Computed values

DFT (r2SCAN) gives a (10-10)-oriented surface of TiCrAs2 [No. 164] (outermost layer As, subsurface Ti) a surface energy of 1.19 J/m2.